Computed values

| crystal | system | method | remark | 0 K thermochemical limit for the reaction [eV] |
|---|---|---|---|---|
| gas-phase dissociative electron attachment e⁻ + ZrCp(NH2)2 → ZrCp(NH2) + NH2⁻ | - | CCSD(T)//ωB97X-D3(BJ) | not checked against measurements | 3.67 |
| the gas-phase dissociative ionization e⁻ + Sc(OH)(OEt)2 → Sc(OH)(OEt)⁺ + OEt + 2 e⁻ | - | PBE0-D3(BJ)//ωB97X-D3(BJ) | not checked against measurements; a structure keeps a stray imaginary mode | 10.43 |
| the gas-phase dissociative ionization e⁻ + Mn(OH)(hfac) → Mn(OH) + hfac⁺ (rearranged) + 2 e⁻ | hfac: hexafluoroacetylacetonato | B2GP-PLYP-D3(BJ)//ωB97X-D3(BJ) | not checked against measurements | 14.85 |
| gas-phase dissociative ionization e⁻ + SnMe3Et → SnMe3 + C2H5⁺ + 2 e⁻ | - | CCSD(T)//ωB97X-D3(BJ) | not checked against measurements | 10.94 |
| gas-phase ion-pair formation e⁻ + Rh(EtCp) → Rh⁺ + EtCp⁻ + e⁻ | - | CCSD(T)//ωB97X-D3(BJ) | not checked against measurements; an atom's spin-orbit lowering may be too small | 8.99 |
| the gas-phase dissociative ionization e⁻ + NbF4(NEtMe) → NbF4 + NEtMe⁺ (rearranged) + 2 e⁻ | - | PBE0-D3(BJ)//ωB97X-D3(BJ) | not checked against measurements | 8.25 |
| the gas-phase dissociative ionization e⁻ + Hf(OMe)4(thf) → Hf(OMe)3(thf)⁺ + OCH3 + 2 e⁻ | thf: tetrahydrofuran | B2GP-PLYP-D3(BJ)//ωB97X-D3(BJ) | not checked against measurements | 8.94 |
| gas-phase dissociative electron attachment e⁻ + TiCl3(OEt) → TiCl3 + OEt⁻ | - | CCSD(T)//ωB97X-D3(BJ) | not checked against measurements; some of this molecule's thresholds have a large triples correction | 2.70 |
| gas-phase ion-pair formation e⁻ + Sn(iPr)(NMe2)3 → Sn(iPr)(NMe2)2⁻ + NMe2⁺ (rearranged) + e⁻ | - | r2SCAN-D4//ωB97X-D3(BJ) | not checked against measurements | 6.20 |
| dissociative electron capture by Co(OAc)₃ in the gas phase giving Co(OAc)₂ + OAc⁻ | - | PBE0-D3(BJ)//ωB97X-D3(BJ) | not checked against measurements | -1.12 |
| gas-phase dissociative electron attachment e⁻ + Fe(iPr-amd)2 → Fe(iPr-amd)⁻ + iPr-amd | iPr-amd: N,N'-diisopropylacetamidinato | r2SCAN-D4//ωB97X-D3(BJ) | not checked against measurements | 3.59 |
| gas-phase ion-pair formation e⁻ + CoCp(CO)(CNMe) → CoCp(CNMe)⁻ + CO⁺ + e⁻ | CNMe: methyl isocyanide | B2GP-PLYP-D3(BJ)//ωB97X-D3(BJ) | not checked against measurements; the double hybrid and the other functionals disagree | 16.10 |
| gas-phase dissociative ionization e⁻ + SiBr(NMe2)2 → Si(NMe2)2⁺ + Br + 2 e⁻ | - | CCSD(T)//ωB97X-D3(BJ) | not checked against measurements | 9.67 |
| dissociative electron capture by gaseous HfCl₄(PH₃) to form the HfCl₄⁻ anion and neutral PH₃ | - | CCSD(T)//ωB97X-D3(BJ) | not checked against measurements | -0.74 |
| gas-phase dissociative electron attachment e⁻ + La(OH)(OiPr)2 → La(OiPr)2 + OH⁻ | - | ωB97M-V//ωB97X-D3(BJ) | not checked against measurements | 3.49 |
| the gas-phase ion-pair formation e⁻ + TeCl(SMe) → TeCl⁻ + SMe⁺ (rearranged) + e⁻ | - | ωB97M-V//ωB97X-D3(BJ) | not checked against measurements | 7.71 |